{"compound": "CdH12TeO9", "space_group": "R3", "system": "at a pressure of 3 GPa", "method": "HSE06+BSE", "lowest direct exciton binding energy [eV]": 1.825, "photon energy of the first optically allowed exciton resonance [eV]": 4.160, "index of refraction n at a wavelength of 589 nm accounting for electron-hole attraction": 1.728}
{"compound": "SeO3", "space_group": "Cmcm", "system": "at a pressure of 2 GPa", "method": "HSE06+BSE", "lowest direct exciton binding energy [eV]": 2.449, "photon energy of the first optically allowed exciton resonance [eV]": 2.612}
{"compound": "AgMgPS2O2", "space_group": "C2", "method": "G0W0+BSE", "lowest direct exciton binding energy [eV]": 0.683, "photon energy of the first optically allowed exciton resonance [eV]": 4.209, "index of refraction n at a wavelength of 589 nm accounting for electron-hole attraction": 2.000}
{"compound": "Xe", "space_group": "Im-3m", "expt.": "Xe (solid, Fm-3m): exciton binding energy = 1 eV (Γ(3/2) exciton series, VUV absorption exciton series), refractive index = 1.443 (at 546.1 nm, solid at the triple point)", "method": "G0W0+BSE", "lowest direct exciton binding energy [eV]": 1.593, "photon energy of the first optically allowed exciton resonance [eV]": 7.922, "index of refraction n at a wavelength of 589 nm accounting for electron-hole attraction": 1.483}
{"compound": "TlSbF6", "space_group": "R-3m", "system": "C2/m starting geometry", "method": "HSE06+BSE", "lowest direct exciton binding energy [eV]": 2.789, "photon energy of the first optically allowed exciton resonance [eV]": 4.044, "index of refraction n at a wavelength of 589 nm accounting for electron-hole attraction": 1.713}
{"compound": "CsCN", "space_group": "Pmmn", "method": "HSE06+BSE", "lowest direct exciton binding energy [eV]": 3.289, "photon energy of the first optically allowed exciton resonance [eV]": 3.493, "index of refraction n at a wavelength of 589 nm accounting for electron-hole attraction": 1.587}
{"compound": "As2O3", "space_group": "R3m", "system": "under uniaxial strain of -3% in the [1-100] direction, other dimensions fixed", "expt.": "unstrained As2O3 (isotropic, octahedral form, Fd-3m): refractive index = 1.755 (at 589 nm, made by sublimation)", "method": "HSE06+BSE", "lowest direct exciton binding energy [eV]": 0.913, "photon energy of the first optically allowed exciton resonance [eV]": 4.090, "index of refraction n at a wavelength of 589 nm accounting for electron-hole attraction": 2.008}
{"compound": "Al2Ti2O7", "space_group": "C2/c", "system": "+2.25% uniaxial strain along [001]", "method": "HSE06+BSE", "lowest direct exciton binding energy [eV]": 1.515, "photon energy of the first optically allowed exciton resonance [eV]": 4.032, "index of refraction n at a wavelength of 589 nm accounting for electron-hole attraction": 1.996}